Computed values

RPBE predicts that the (013) twin boundary in MnP-type NiSi (remark: not checked against measurements) has an excess energy of the grain boundary per unit area of 0.392 J/m^2.
RPBE gives the (334)[1-10] Σ17 STGB in CsCl-structured NiAl (remark: not checked against measurements) an excess energy of the grain boundary per unit area of 0.912 J/m^2.
RPBE predicts that hcp-Re symmetric tilt GB, GB plane (11-25), tilt axis [1-100] (remark: the same calculation in r2SCAN missed its lab check) has an excess energy of the grain boundary per unit area of 1.776 J/m^2.
DFT-r2SCAN predicts that the asymmetric 61.9° grain boundary (1 -5 5)/(-7 -1 1) (Σ17) in L12 Al3Li (remark: not checked against measurements; sensitive to the k-points) has an excess energy of the grain boundary per unit area of 0.46 J/m^2.
RPBE predicts that the fcc Au grain boundary (Σ21, symmetric tilt, plane (541), rotation axis [-111]) (remark: the same calculation in r2SCAN missed its lab check; may depend on the cell's size) has an excess energy of the grain boundary per unit area of 0.315 J/m^2.
DFT-r2SCAN predicts that the Σ57 (558)[1-10] symmetric tilt grain boundary in bcc Ta (remark: this method missed its lab check; may depend on the cell's size) has an excess energy of the grain boundary per unit area of 1.055 J/m^2 and an interfacial excess volume per unit area of 0.06 Å.
RPBE predicts that the asymmetric 40.5° grain boundary (5 -14 3)/(-5 -13 6) (Σ23) in L12 Al3Sc (remark: not checked against measurements) has an excess energy of the grain boundary per unit area of 0.98 J/m^2.
DFT-r2SCAN gives the Σ9 (552)/(-1-12)[1-10] asymmetric tilt grain boundary in bcc W (remark: this method missed its lab check) an excess energy of the grain boundary per unit area of 2.832 J/m^2 and an interfacial excess volume per unit area of 0.34 Å.
RPBE gives the twin boundary with (431) boundary plane in MoSi2 (C11b structure) (remark: not checked against measurements) an excess energy of the grain boundary per unit area of 1.418 J/m^2.
RPBE predicts that the asymmetric 14.6° tilt grain boundary about [0001], (5 -9 4 0)/(1 -3 2 0) in hcp Ru (remark: not checked against measurements) has an excess energy of the grain boundary per unit area of 1.59 J/m^2.
DFT-PBEsol gives the Σ5 (430)/(100)[001] asymmetric tilt grain boundary in fcc Al (remark: the same calculation in r2SCAN missed its lab check) an excess energy of the grain boundary per unit area of 0.579 J/m^2.
DFT-r2SCAN gives the asymmetric 52.2° grain boundary (5 -11 3)/(-5 -9 7) (Σ31) in CsCl-type RuAl (remark: not checked against measurements; a lower structure may exist) an excess energy of the grain boundary per unit area of 1.7 J/m^2.
DFT-PBEsol predicts that the Σ83 [1-10](119) symmetric tilt GB in FCC Ir (remark: the same calculation in r2SCAN missed its lab check) has an excess energy of the grain boundary per unit area of 1.898 J/m^2.
RPBE gives the Σ39 (752)[-111] symmetric tilt grain boundary in fcc Cu (remark: the same calculation in r2SCAN missed its lab check) an excess energy of the grain boundary per unit area of 0.781 J/m^2.
DFT-r2SCAN gives the Σ41 (540)[001] symmetric tilt grain boundary in diamond-cubic Si (remark: not checked against measurements; may depend on the cell's size) an excess energy of the grain boundary per unit area of 0.626 J/m^2 and a grain boundary excess volume per unit area of -0.02 Å.
RPBE predicts that the Σ9 (7 7 10)/(-1 -1 14)[1-10] asymmetric tilt grain boundary in bcc Mo (remark: the same calculation in r2SCAN missed its lab check) has an excess energy of the grain boundary per unit area of 2.019 J/m^2.
DFT-PBEsol predicts that the Σ59 (553)[1-10] symmetric tilt grain boundary in rock-salt TaC (remark: not checked against measurements) has an excess energy of the grain boundary per unit area of 2.246 J/m^2.
DFT-HSE06 predicts that the Σ11 (113)[1-10] symmetric tilt grain boundary in rock-salt MgO (remark: not checked against measurements) has an excess energy of the grain boundary per unit area of 2.636 J/m^2.
DFT-PBEsol predicts that the Σ37 (610)[001] symmetric tilt grain boundary in rock-salt TiN (remark: not checked against measurements) has an excess energy of the grain boundary per unit area of 2.197 J/m^2.
RPBE gives the asymmetric 27.8° grain boundary (2 -8 7)/(-10 4 1) (Σ13) in fluorite PtAl2 (remark: not checked against measurements; may depend on the cell's size) an excess energy of the grain boundary per unit area of 0.81 J/m^2.
DFT-PBEsol predicts that the Σ11 (113)[1-10] symmetric tilt grain boundary in rock-salt HfN (remark: not checked against measurements) has an excess energy of the grain boundary per unit area of 2.120 J/m^2.
DFT-PBEsol predicts that Σ3 [1-10] tilt ATGB in fcc Ag with (771) and (113) terminating planes (remark: the same calculation in r2SCAN missed its lab check; sensitive to the k-points) has an excess energy of the grain boundary per unit area of 0.288 J/m^2.
DFT-r2SCAN predicts that the Σ49 (9-14)[11-2] symmetric tilt grain boundary in fcc Rh (remark: this method missed its lab check) has an excess energy of the grain boundary per unit area of 1.634 J/m^2 and a grain boundary excess volume per unit area of 0.36 Å.
DFT-r2SCAN predicts that the Σ9 (221) twin boundary in B20 CoSi (remark: not checked against measurements; r2SCAN probably overstates its magnetism) has an excess energy of the grain boundary per unit area of 1.235 J/m^2 and a grain boundary excess volume per unit area of 0.31 Å.